First-principles data

crystal; symmetry; system; theory; remark; result
the reaction HCN* → CN* + H* on Pt(111); -; -; RPBE//rev-vdW-DF2; not checked against measurements; reaction energy (each species adsorbed separately) 0.24 eV
free-standing (101) slab of polar orthorhombic (Pca21) HfO2 with 8 cation layers; -; spontaneous polarization along c, 1 O²⁻ per 36 Å² cell added at the face P points toward and removed at the face P points away from; r2SCAN+rVV10; "not checked against measurements; includes the effect of the field from its faces' net charge; the bare film is only metastable"; energy change from the bare film (per pair of charges put on the faces, negative if favorable) -0.644 eV
alpha-quartz silicon dioxide; P3221; complex formed by Cu in an interstitial position and S incorporated on the O sublattice, 0 charge state, S = 1/2, symmetry close to C1; r2SCAN on HSE06 geometries; this charge is never the stable one; "net spin on all the Cu atoms 0.32 electrons; net spin on all the O atoms 0.24 electrons; net spin on all the S atoms 0.23 electrons; net spin on all the Si atoms 0.20 electrons"
Mo-site Nb next to a Se-site O in an unsupported 2H-MoSe2 monolayer; -; -; r2SCAN+rVV10; "a lower bound, as the guest's own compounds aren't counted; not checked against measurements"; "formation energy when neutral (Mo-rich, with Nb from bcc Nb and O from O2 gas) -3.38 eV; formation energy when neutral (Se-rich, with Nb from bcc Nb and O from O2 gas) -4.41 eV"
amorphous In-Ga-Zn-O (In:Ga:Zn = 5:1:3); -; "O atom (bonded to 2 In and 1 Zn; 3.59 Å from the defect) at an O vacancy holding two H (charge +2; as one H on metal and a hydroxyl; the missing O was bonded to 2 In and 2 Zn; nearest metals In at 1.9 Å, Zn at 2.1 Å, Zn at 2.2 Å, In at 2.6 Å and Zn at 3.7 Å)"; LAK on r2SCAN geometries; "such values missed their lab check; a learned potential made the glass"; quadrupole coupling C_Q of ¹⁷O 4.34 MHz
CH2CNCCH adsorbate on the Co/Si-terminated CoSi2(110) facet; -; -; optB88-vdW//rev-vdW-DF2; the same calculation in rev-vdW-DF2 missed its lab check; "adsorption energy (negative if bound) -3.96 eV; formation energy (against CH4(g), NH3(g) and H2(g)) 5.28 eV"
InAlP2; P-4m2; interstitial Pd, with the pure elements as reservoirs; r2SCAN with HSE06 band edges; "a lower state may be missing; not checked against measurements"; "formation energy with Fermi level in mid gap 0.72 eV; most stable charge with Fermi level in mid gap 0.00 e"
α-Si3N4; P31c; Ti on Si's site, on the 6c site with 4 N neighbours at a mean 1.74 Å; r2SCAN; -; Bader charge of the Ti atom (defect charge -3) 1.59 e
the aqueous cleavage of the Si-Si bond of Si(OH)3-SiH2CH3 (a cluster model of carbon-doped silicon) by F⁻; -; 3 further explicit waters, etchant at 1 mol/L, associative path; ωB97M-V/SMD//B3LYP-D4; this method missed its lab check; electronic energy of the product complex relative to the separated reactants -152.6 kJ/mol
hexagonal La2O3; P-3m1; Cu on La's site; HSE06; "less sure for a partly filled d or f shell; r2SCAN misplaces the host's 4f levels; a charge may not be stable; the host's gap may be too narrow; this method missed its lab check"; "transition level above valence band (0/-1) 1.51 eV; transition level below conduction band (0/-1) 3.73 eV"
gas-phase oxidative addition TaHCp2 + NH3 → TaH2(NH2)Cp2; -; -; ωB97X-D3(BJ); -; Hirshfeld charge on the Ta in the product 0.39 e
single N adatom on monolayer MoTe2; -; -; HSE06+D3(BJ)//r2SCAN+rVV10; "not checked against measurements; the adatom is metastable, as it's lower once it enters or rearranges the surface"; adsorption energy from the free atom (negative if bound) -2.701 eV
Ga2O3 with an amorphous structure; -; "Ga atom (with a share of the trapped electrons; neighbours O at 1.82, 1.88 and 1.93 Å; nearest metal Ga at 2.43 Å; 1.99 Å from the defect) at an O vacancy holding one H (charge -1; as H on metal; the missing O was bonded to 3 Ga; nearest metals Ga at 1.9 Å, Ga at 1.9 Å, Ga at 2.0 Å, Ga at 2.6 Å and Ga at 3.2 Å)"; r2SCAN; "not checked against measurements; a learned potential made the glass; metals trap two of the electrons; without the cell's charged background, about 0.2 eV higher per unit of positive charge; with the core hole its sign may differ"; "initial-state Ga 1s binding-energy shift (relative to its element's mean in the defect-free film) -0.39 eV; initial-state Ga 1s binding-energy shift (relative to the same atom without the defect) -0.55 eV"
clean (111) surface of iridium; -; Ti atom (bonded to 4 O, and to Ir of the surface) of intact adsorbed Ti(OMe)4, coverage 0.98 × 10¹⁴ cm⁻²; PBEsol ΔSCF on r2SCAN+rVV10 geometries; "its lab check passed, but had no case like this; its calibration, in a metal, may not carry over; less sure for a transition metal in a compound"; core-level Ti 2p3/2 binding energy (from the Fermi level, calibrated to one measured line) 455.35 eV
4H-carborundum; P63mc; complex formed by F incorporated on the C sublattice and B incorporated on the Si sublattice, 4H polytype, charge +1, spin 1/2, on the hexagonal site of Si and the quasi-cubic site of C, about C1 symmetry, nucleus: Si with 4 C at 1.88 to 1.89 Å, 2.9 Å from the atom with the most spin; PBEsol on HSE06 geometries; "this charge is never the stable one; rough, as it's sensitive to the k-mesh; the isotropic part lacks core polarization"; "isotropic ²⁹Si hyperfine coupling a -48.8 MHz; axial ²⁹Si hyperfine coupling b (A∥ = a + 2b) -1.72 MHz"
AlN (aluminium nitride); P63mc; O interstitial at a threading edge dislocation, Burgers vector 1/3⟨11-20⟩, line along [0001], glide plane (1-100), core structure: 4 ring, one defect per 10.0 Å of line; r2SCAN; not checked against measurements; "transition level above the bulk valence band (+1/0, at the core) 1.70 eV; transition level above the bulk valence band (0/-1, at the core) 1.77 eV; transition level above the bulk valence band (+2/0, in the bulk) 1.23 eV; transition level above the bulk valence band (0/-2, in the bulk) 2.70 eV"
amorphous Ga-Zn oxide (Ga:Zn = 1:2); -; "O atom (bonded to 1 Ga and 2 Zn; to 1 Ga and 3 Zn without the defect; 2.76 Å from the defect) at an O vacancy (charge +2; the missing O was bonded to 4 Zn; nearest metals Zn at 2.4 Å, Zn at 2.5 Å, Zn at 2.7 Å, Zn at 2.8 Å and Zn at 3.2 Å)"; r2SCAN; "not checked against measurements; a learned potential made the glass; without the cell's charged background, about 0.2 eV higher per unit of positive charge; with the core hole its sign may differ"; "initial-state O 1s binding-energy shift (relative to its element's mean in the defect-free film) 0.04 eV; initial-state O 1s binding-energy shift (relative to the same atom without the defect) 0.07 eV"
t-phase ZrO2 (space group P42/nmc) with 6.25 cation% Ce; -; coherent with the (111) plane of the polar phase at +1% biaxial strain, in its own most stable orientation, one SQS supercell (Zr30Ce2O64); r2SCAN; the same calculation in r2SCAN+rVV10 missed its lab check; energy relative to the polar Pca21 film 19.5 meV per formula unit
ordered Mg0.125Zn0.875Se; F-43m; Ni incorporated on the Zn sublattice, ordered alloy, 24g site, 4 Se neighbours at a mean 2.46 Å; DD-RSH-CAM; -; "distance from the Ni atom to its nearest neighbour, Se (charge 0) 2.46 Å; displacement of the Ni atom from the lattice site (charge 0) 0.08 Å"
CH3-precovered (7.8 nm⁻²), Si-terminated NbSi2(10-12) with adsorbed Si2H6; -; simulation cell of 1.53 nm² in the surface plane; r2SCAN+rVV10//rev-vdW-DF2; "the same calculation in rev-vdW-DF2 missed its lab check on clean surfaces; the surface itself rearranges; an adsorbed state may be short-lived; it may split as it lands; may include a further rebuilding of the surface; it binds differently on the clean surface"; change in adsorption energy from the clean surface (positive if weaker) 0.73 eV
α-AlF3(01-12) with one extra AlF3 formula unit; -; reaction Al* + 3 F* + CF3COOH(g) → AlF2(CF3COO)(g) + HF(g) at the added Al atom (originally bonded to 5 F), lateral cell area of 1.92 nm²; RPBE//r2SCAN+rVV10; r2SCAN+rVV10 missed its lab check on which materials etch; overall reaction energy per atom removed 1.74 eV
zinc-blende GaAs; F-43m; C on As's site next to a vacancy of Ga, net spin 1 μB at charge -1 and 2 μB at charge -2, in a metastable form at charge -1; HSE06; "may be a broken-symmetry spin state; the pair isn't bound at some charges"; "transition level above valence band (-1/-2) 0.35 eV; transition level below conduction band (-1/-2) 1.00 eV"
amorphous InGaZnO4 (cooled at 270 K/ps); -; "O atom (neighbours Ga at 1.85 Å (which has 4 O), Ga at 1.85 Å (4 O), In at 2.26 Å (5 O); 2.37 Å from the defect) at an O vacancy (charge +2; the missing O was bonded to 2 Ga and 1 Zn; nearest metals Ga at 2.1 Å, Ga at 2.7 Å, Zn at 2.7 Å, Ga at 3.4 Å and Zn at 3.9 Å), 1 eV broadening, energy scale calibrated to ZnO's measured peak"; r2SCAN with a full core hole; "not checked against measurements; a learned potential made the glass"; "peak cross-section of the O K-edge absorption (1st of 2 peaks) 1.24 Mb; peak cross-section of the O K-edge absorption (2nd of 2 peaks) 0.58 Mb"
TiN (titanium mononitride); Fm-3m; (553) slab, bulk-terminated steps on Ti-terminated (111) terraces, most stable edge termination in PBEsol at chemical potentials midway between the elemental limits, lowest-coordinated atom Ti (CN = 3), N excess of 0.67 per step period versus bulk plus terraces; PBEsol; not checked against measurements; surface energy (chemical potentials midway between the pure elements' limits) 3.54 J/m²
In2O3 with an amorphous structure; -; "O atom (bonded to 3 In; 1.67 Å from the defect) at interstitial H (charge -1; as a hydroxyl; nearest metals In at 2.5 Å, In at 2.6 Å, In at 2.7 Å, In at 2.8 Å and In at 2.9 Å)"; r2SCAN; "such values missed their lab check; a learned potential made the glass; it may ionize in a larger cell; metals trap two of the electrons, and in HSE06 such forms are almost never as stable as charge +1; includes a lasting rearrangement of the glass"; "quadrupole coupling C_Q of ¹⁷O 3.48 MHz; field-gradient asymmetry η 0.63"
cubic yttrium(III) oxide; -; complex formed by H in an interstitial position and Ca incorporated on the Y sublattice, charge 0, on the Y site with 6 O at 2.28 Å, atom: Ca with 6 O at 2.28 to 2.45 Å, part of the defect; r2SCAN ΔSCF; such values missed their lab check, which had only other elements; "core-level Ca 2p binding-energy shift (relative to Ca on Y's site at charge -1) 0.36 eV; initial-state part of the Ca 2p shift (relative to Ca on Y's site at charge -1) 0.37 eV; final-state (screening) part of the Ca 2p shift (relative to Ca on Y's site at charge -1) -0.01 eV"
solid Tb(thd)3(C7H10N2) (C7H10N2 has SMILES CN(C)c1ccncc1); -; molecular crystal, space group P21, 2 formula units per primitive cell; PBE0-D4//rev-vdW-DF2; the same calculation in rev-vdW-DF2 missed its lab check on differences between like compounds; "static sublimation energy (no vibrations) 174.7 kJ/mol; sublimation enthalpy at 298 K (estimated as the static energy minus 2RT) 169.8 kJ/mol; D4 dispersion part of the static sublimation energy 224.2 kJ/mol"
amorphous In-Ga-Zn oxide (In:Ga:Zn = 2:3:1); -; "O atom (bonded to 1 In, 1 Ga and 2 Zn; 2.93 Å from the defect) at an O vacancy with one H 2.5 Å away (charge -1; as H on metal; the missing O was bonded to 2 Ga and 1 Zn; the metals nearest to the vacant site are Ga at 1.4 Å, Zn at 1.6 Å, Ga at 2.9 Å, Ga at 3.4 Å and Zn at 3.4 Å)"; r2SCAN; "such values missed their lab check; a learned potential made the glass; metals trap two of the electrons, and in HSE06 such forms are almost never as stable as charge +1"; "quadrupole coupling C_Q of ¹⁷O 1.89 MHz; field-gradient asymmetry η 0.64"
ordered Ga0.75Al0.25P; P-43m; I incorporated on the P sublattice, ordered alloy; r2SCAN with HSE06 band edges; -; "transition level above valence band (+2/0) 1.75 eV; transition level below conduction band (+2/0) 0.54 eV"
Si(111):H (1 H per top Si); -; etch step (*Si)SiI3 + HI(g) → *SiH + SiI4(g) (HI breaking the last Si-Si back bond), periodic slab with a lateral area of 1.15 nm²; RPBE//r2SCAN+rVV10; not checked against measurements; "adsorption energy before reaction (negative if bound) 0.07 eV; reaction energy (from the separated reactants to the separated products) -1.09 eV"
SiH3⁻ + Mn(CO)4 fragmentation channel in DEA to gaseous Mn(SiH3)(CO)4; -; -; r2SCAN-D4//ωB97X-D3(BJ); "not checked against measurements; a ground state's spin is unsure"; thermochemical threshold energy at 0 K 1.16 eV
Si dangling bond (backed by two Si and one O) with added H near the interface of SiO2 on Si0.75Ge0.25(001) strained to Si; -; 0.8 Å deep in Si0.75Ge0.25, measured from interface 2; HISS; "one site in one model; shallow levels aren't counted; a lower structure may be missing"; stable charge across the gap of Si0.75Ge0.25 0.00 e